Crystal & Space group & System & Method & Remark & Surface energy [J/m2] & measured \\
\hline
Ni4Zr3Si2 & P-62m, No. 189 & (10-10)-oriented surface, 5.4 Å thick layer & PET-OMat-S (machine-learned potential) & - & 2.1 & - \\
CuAg5Au6 & Immm, No. 71 & (001)-oriented surface, 12.1 Å thick layer & HSE12s & doubtful: it includes the strain energy of another functional's geometry & 0.9 & - \\
CoCu5Al & R3m & (11-20) surface, 3.8 Å film & EAM (force field) & - & 1.8 & - \\
silver fluoride & P6_3/mmc, No. 194 & (10-10)-oriented surface, 7.9 Å thick layer & r2SCAN+SOC & - & 0.4 & - \\
In2Te & Cmcm, No. 63 & (010)-oriented surface, 19.4 Å thick layer & PET-MAD-S 1.6 (machine-learned potential) & - & 0.4 & - \\
Ag2Pt7 & P-31m, No. 162 & (0001)-oriented surface, 13.8 Å thick layer & r2SCAN+SOC & doubtful: it includes the strain energy of another functional's geometry & 1.4 & - \\
AuCsClF2 & C2/m, No. 12 & (100)-oriented surface, 9.4 Å thick layer & PBEsol+D3(BJ) & doubtful: it includes the strain energy of another functional's geometry & 0.3 & - \\
In2SrBa2As4 & C2/m, No. 12 & (010)-oriented surface, 6.5 Å thick layer & GGA-PBEsol & - & 0.6 & - \\
PbS & P63/mmc & (11-20) surface, 6.1 Å film & GGA-PBEsol & - & 0.6 & - \\
Ga2PdHf & Pnma, No. 62 & (100)-oriented surface, 16.3 Å thick layer & rev-vdW-DF2 & doubtful: it includes the strain energy of another functional's geometry & 1.9 & - \\
HfRhAs & Pnma & (001) surface, 11.3 Å film & r2SCAN+SOC & doubtful: it includes the strain energy of another functional's geometry & 2.1 & - \\
MoRuAl4 & Cmmm & (010) surface, 4.2 Å film & LDA (VWN) & doubtful: it includes the strain energy of another functional's geometry & 1.4 & - \\
Fe3Ir & Pmmn & (100) surface, 6.0 Å film & GGA-PBEsol & doubtful & 2.9 & - \\
Mg2SSe & Pmmn & (100) surface, 7.5 Å film & GGA-PBEsol & - & 0.8 & - \\
Ga2BP3 & Cm, No. 8 & (010)-oriented surface, 10.9 Å thick layer & PET-OMat-S (machine-learned potential) & - & 0.8 & - \\
RhTiAs & P-62m, No. 189 & (10-10)-oriented surface, 22.3 Å thick layer & r2SCAN meta-GGA & - & 2.0 & - \\
Ag2SnTiS4 & Pmn21 & (110) surface, 10.5 Å film & GGA-PBEsol & - & 0.1 & - \\
CuZrSiP & P4/nmm, No. 129 & (100)-oriented surface, 3.6 Å thick layer & GGA-PBEsol & - & 1.8 & - \\
LaFeCN & P4/nmm & (100) surface, 7.2 Å film & r2SCAN+rVV10 & - & 2.1 & - \\
TiV2Mo & Fm-3m & (110) surface, 4.3 Å film & HSE06 hybrid DFT & doubtful: it includes the strain energy of another functional's geometry & 2.4 & - \\
Pd6SnTe2 & P-62m & (10-10) surface, 19.3 Å film & r2SCAN meta-GGA & doubtful: it includes the strain energy of another functional's geometry & 0.7 & - \\
orthorhombic MnNiGe & Pnma & (010) surface, 5.4 Å film & PET-OMat-S (machine-learned potential) & - & 1.7 & - \\
Sc2MgN & P6_3/mmc, No. 194 & (11-20)-oriented surface, 8.0 Å thick layer & HSEsol & doubtful: it includes the strain energy of another functional's geometry & 1.4 & - \\
TlCsF2 & C2/m, No. 12 & (001)-oriented surface, 5.4 Å thick layer & MACE-MPA-0 (machine-learned potential) & - & 0.2 & - \\
HfNi2Si & Pmma, No. 51 & (001)-oriented surface, 18.1 Å thick layer & vdW-DF-cx & doubtful: it includes the strain energy of another functional's geometry & 3.1 & - \\
ScGe3 & Cmcm & (001) surface, 5.7 Å film & r2SCAN meta-GGA & - & 1.1 & - \\
zinc selenide & R3m, No. 160 & (11-20)-oriented surface, 6.0 Å thick layer & DFT-LDA & doubtful: it includes the strain energy of another functional's geometry & 0.5 & ZnSe (F-43m): surface energy 0.6 J/m² ((110) face, fracture energy, fracture experiments) \\
BiAuBaSe3 & P2_1/m, No. 11 & (010)-oriented surface, 6.4 Å thick layer & PET-OMAD-S (machine-learned potential) & doubtful: the cells may differ in a second way, such as a distortion that only some of them made, so their differences needn't come from the stated change & 0.5 & - \\
AuBa2P & R-3m, No. 166 & (11-20)-oriented surface, 13.9 Å thick layer & MACE-MPA-0 (machine-learned potential) & - & 0.5 & - \\
Pd5Pt & C2/m, No. 12 & (010)-oriented surface, 4.1 Å thick layer & HSE06 hybrid DFT & doubtful: it includes the strain energy of another functional's geometry & 1.6 & - \\
Al4CuRu4Nb & Amm2, No. 38 & (010)-oriented surface, 6.3 Å thick layer & BEEF-vdW & doubtful: it includes the strain energy of another functional's geometry & 2.1 & - \\
CoCu8 & I4/mmm & (100) surface, 11.3 Å film & HSE06 hybrid DFT & doubtful: it includes the strain energy of another functional's geometry & 1.5 & - \\